DFT results

With DFT-LDA, we obtain for an isolated sheet of monoclinic Se8 Ta3 V1 (C2/m) (1-layer-thick film) a DOS within ~0.2 eV of EF of 0.454 states/eV per atom, a degree of spin polarisation around EF of -7.35 % and a maximum spin magnetic moment on a single atom of 0.587 μB. Calculations on the (11-20) surface of Au3AgIn (P3m1) (6.9 Å film) with DFT-LDA (remark: doubtful) yield a DOS within ~0.2 eV of EF of 0.405 states/eV per atom. Calculations on the half-Heusler NiMnSb (110) surface (10.4 Å slab) with GGA-PBE yield a DOS within ~0.2 eV of EF of 0.357 states/eV per atom and a maximum spin magnetic moment on a single atom of 3.733 μB. Calculations on the L10 NiCu (110) surface (P4/mmm) (10.5 Å slab) with GGA-PBEsol (remark: doubtful) yield a DOS within ~0.2 eV of EF of 1.378 states/eV per atom. Calculations on the orthorhombic Hf2 N3 Ti1 (001) surface (Immm) (18.7 Å slab) with rev-vdW-DF2 yield a DOS within ~0.2 eV of EF of 0.488 states/eV per atom. With GGA-PBE, we obtain for the hexagonal Cd1 Cu2 Sn1 (11-20) surface (P-6m2) (6.3 Å slab) a DOS within ~0.2 eV of EF of 0.522 states/eV per atom. Calculations on the (10-10) surface of CoCu3Sn4 (P-3m1) (7.0 Å film) with GGA-PBE yield a DOS within ~0.2 eV of EF of 0.700 states/eV per atom. With GGA-PBE, we obtain for the (110) surface of NbO (Pm-3m) (10.9 Å film) a DOS within ~0.2 eV of EF of 0.547 states/eV per atom.